Simulation summary

With PET-OMat-S (machine-learned potential), we obtain for an Au dopant on a Zn site in intermetallic Ca<sub>2</sub>Ag<sub>5</sub>Zn<sub>2</sub> (P4/mmm) (on 1 of 8 sublattice sites) (remark: doubtful: it relaxed to a cell whose proportions differ from the given one's by over 8%) a substitution energy E<sub>sub</sub> of -0.53 eV.

With DFT-LDA, we obtain for a Hg dopant on an In site (site 3 of 3) in barium gold indium germanide Ba<sub>2</sub>AuIn<sub>4</sub>Ge<sub>3</sub> (P-4m2) (with 25% mercury) a density of states N(E) averaged over approximately E<sub>F</sub> ± 0.4 eV of 0.435 states/eV per atom.

Calculations on Mg2HgZn2Se5 (I-4m2) with PBEsol+D3 yield a calculated band gap E<sub>g</sub> of 1.01 eV.

With PET-OMAD-S+D3(BJ) (machine-learned potential), we obtain for the (11-20) surface of LiVSe2 (R3m) (13.4 Å film) a specific surface energy of 1.59 J/m².

With hybrid DFT (HSE06), we obtain for Zr substituting for Ta in Ta3Ru (Pm-3n) (1 in 24) a density of states N(E) averaged over approximately E<sub>F</sub> ± 0.4 eV of 0.487 states/eV per atom.

Calculations on an Al dopant on a Ge site (site 3 of 3) in calcium tantalum platinum germanide Ca<sub>2</sub>TaPt<sub>3</sub>Ge<sub>4</sub> (C222) (on 1 of 12 sublattice sites) with optB88-vdW yield a density of states N(E) averaged over approximately E<sub>F</sub> ± 0.4 eV of 0.458 states/eV per atom.

With rVV10, we obtain for an atomically thin sheet of indium chromium sulfide InCrS<sub>3</sub> (Cmc2<sub>1</sub>) (2 monolayers) an energy of cleavage of 0.44 J/m².

With DFT (r2SCAN), we obtain for a neutral H interstitial in CdS (R3m) (24-atom cell) (remark: doubtful: the moment doesn't fit the electron count, so bands are partly filled on this k-mesh) a M<sub>tot</sub> per cell of 0.778 Bohr magnetons and a max. atomic spin moment m<sub>s</sub> of 0.151 Bohr magnetons.